Computed values

Within r²SCAN, tetragonal Zr2LiON2 in I4/mmm (spin-orbit: if heavy) is found to have a minimum over directions of the phonon-limited resistivity ρ at 300 K (r2SCAN, with SOC correction if any) of 22.29 μΩ-cm, a ρ_max/ρ_min over directions (r2SCAN, SOC-corrected where applicable) of 3.13, a ρph(77 K) from Ziman's formula (r2SCAN, with any SOC correction) of 2.56 μΩ-cm, a temperature coefficient of resistivity (TCR) due to electron-phonon scattering at 300 K of 0.434 % per K, an electron transport relaxation time τtr at 300 K (Drude model, r2SCAN, incl. any SOC correction) of 6.3 fs and a r2SCAN plasma energy including any spin-orbit correction of 5.20 eV.

cubic AgPd3Ca4 in Im-3m (spin-orbit: if heavy) was studied in r²SCAN, where its minimum over directions of the phonon-limited resistivity ρ at 300 K (r2SCAN, with SOC correction if any) equals 8.51 μΩ-cm, its ρ_max/ρ_min over directions (r2SCAN, SOC-corrected where applicable) equals 1.00, its ρph(77 K) from Ziman's formula (r2SCAN, with any SOC correction) equals 1.84 μΩ-cm, its r2SCAN phonon-limited temperature coefficient of resistivity α at 300 K with any correction for spin-orbit coupling equals 0.344 % per K, its electron mean free time in the Drude model at 300 K equals 25.9 fs and its Drude plasma frequency calculated with r2SCAN equals 4.71 eV.

Li6Al2Si in P-3m1 (spin-orbit: if heavy) was studied in r²SCAN, where its minimum over directions of the phonon-limited resistivity ρ at 300 K (r2SCAN, with SOC correction if any) equals 16.49 μΩ-cm, its ρ_max/ρ_min over directions (r2SCAN, SOC-corrected where applicable) equals 3.82, its ρph(77 K) from Ziman's formula (r2SCAN, with any SOC correction) equals 2.39 μΩ-cm, its r2SCAN phonon-limited temperature coefficient of resistivity α at 300 K with any correction for spin-orbit coupling equals 0.401 % per K, its electron transport relaxation time τtr at 300 K (Drude model, r2SCAN, incl. any SOC correction) equals 14.0 fs and its r2SCAN plasma energy including any spin-orbit correction equals 4.00 eV.

K3O in P63/mcm (spin-orbit: if heavy) was studied in r²SCAN, where its minimum over directions of the phonon-limited resistivity ρ at 300 K (r2SCAN, with SOC correction if any) equals 20.57 μΩ-cm, its ρ_max/ρ_min over directions (r2SCAN, SOC-corrected where applicable) equals 2.37, its ρph(77 K) from Ziman's formula (r2SCAN, with any SOC correction) equals 5.76 μΩ-cm, its r2SCAN phonon-limited temperature coefficient of resistivity α at 300 K with any correction for spin-orbit coupling equals 0.362 % per K, its electron transport relaxation time τtr at 300 K (Drude model, r2SCAN, incl. any SOC correction) equals 34.0 fs and its r2SCAN plasma energy including any spin-orbit correction equals 2.07 eV.

Within r²SCAN, monoclinic Ni3CoSi8 in C2/m (spin-orbit: if heavy) is found to have a minimum over directions of the phonon-limited resistivity ρ at 300 K (r2SCAN, with SOC correction if any) of 6.50 μΩ-cm, a ρ_max/ρ_min over directions (r2SCAN, SOC-corrected where applicable) of 1.09, a ρph(77 K) from Ziman's formula (r2SCAN, with any SOC correction) of 0.64 μΩ-cm, a r2SCAN phonon-limited temperature coefficient of resistivity α at 300 K with any correction for spin-orbit coupling of 0.419 % per K, an electron mean free time in the Drude model at 300 K of 32.4 fs and a Drude plasma frequency calculated with r2SCAN of 4.74 eV.

tetragonal Al5InSc2 in P4/mmm (spin-orbit: if heavy) was studied in r²SCAN, where its minimum over directions of the phonon-limited resistivity ρ at 300 K (r2SCAN, with SOC correction if any) equals 7.98 μΩ-cm, its ρ_max/ρ_min over directions (r2SCAN, SOC-corrected where applicable) equals 1.04, its ρph(77 K) from Ziman's formula (r2SCAN, with any SOC correction) equals 0.75 μΩ-cm, its r2SCAN phonon-limited temperature coefficient of resistivity α at 300 K with any correction for spin-orbit coupling equals 0.398 % per K, its electron transport relaxation time τtr at 300 K (Drude model, r2SCAN, incl. any SOC correction) equals 19.0 fs and its r2SCAN plasma energy including any spin-orbit correction equals 5.61 eV.

orthorhombic Sc3As2Se in Immm was studied in r²SCAN, where its minimum over directions of the phonon-limited resistivity ρ at 300 K (r2SCAN, with SOC correction if any) equals 16.39 μΩ-cm.

orthorhombic TcSc3C4 in Immm (spin-orbit: if heavy) was studied in r²SCAN, where its minimum over directions of the phonon-limited resistivity ρ at 300 K (r2SCAN, with SOC correction if any) equals 24.89 μΩ-cm, its ρ_max/ρ_min over directions (r2SCAN, SOC-corrected where applicable) equals 3.36, its ρph(77 K) from Ziman's formula (r2SCAN, with any SOC correction) equals 2.11 μΩ-cm, its temperature coefficient of resistivity (TCR) due to electron-phonon scattering at 300 K equals 0.515 % per K, its electron transport relaxation time τtr at 300 K (Drude model, r2SCAN, incl. any SOC correction) equals 15.8 fs and its r2SCAN plasma energy including any spin-orbit correction equals 2.61 eV.